Computed values

formula  symmetry  system  functional  remark  result
Zr2TiNbC2Si2  Pmm2  -0.8% biaxial strain in the (010) plane  GGA-PBEsol  -  DOS within ~0.2 eV of E_F 0.491 states/eV per atom; total energy per atom referenced to zero strain 1.944 meV/atom; mean in-plane stress (negative in compression) -2.590 GPa
monoclinic WMo₇  P2/m, no. 10  -  GGA-PBEsol  -  DOS within ~0.2 eV of E_F 0.634 states/eV per atom
monoclinic PdPtSi₂  P2₁/m, no. 11  same cell size and shape as PdNiSi₂  TPSS  -  DOS within ~0.2 eV of E_F 0.262 states/eV per atom
orthorhombic Ti₂Nb₂CN₃  Pmmm, no. 47  -  revTPSS  doubtful: the k-mesh, or the interpolation on it, may be too coarse  DOS within ~0.2 eV of E_F 0.392 states/eV per atom
tetragonal Ni₆GeSi  P4/mmm, no. 123  +2% uniaxial deformation along [001], cell otherwise fixed  r2SCAN meta-GGA  doubtful  DOS within ~0.2 eV of E_F 0.505 states/eV per atom
trigonal Ge₇C  P3m1, no. 156  -  GGA-PBE  -  DOS within ~0.2 eV of E_F 0.073 states/eV per atom
hexagonal Zr₃Se  P6₃22, no. 182  -  GGA-PBEsol  -  DOS within ~0.2 eV of E_F 0.695 states/eV per atom
hexagonal AgBGe  P6₃/mmc, no. 194  -  GGA-PBE  -  DOS within ~0.2 eV of E_F 0.154 states/eV per atom
TiVGe4  F222  -2.4% biaxial strain in the (001) plane  DFT-LDA  -  DOS within ~0.2 eV of E_F 0.362 states/eV per atom; mean in-plane stress (negative in compression) -6.976 GPa
δ2-molybdenum mononitride  -  uniaxial strain ∥ [0001]: -4.5%  LAK  -  DOS within ~0.2 eV of E_F 0.440 states/eV per atom; mean Fermi speed 7.035 10⁵ m/s
rhombohedral AgNiPCl  R3m, no. 160  -  r2SCAN meta-GGA  doubtful: the average over energy may be far from the value at the Fermi level itself, and can even change the other way  DOS within ~0.2 eV of E_F 0.619 states/eV per atom
Hf2TiNbN4  Pmmm  -  DFT-LDA  -  DOS within ~0.2 eV of E_F 0.384 states/eV per atom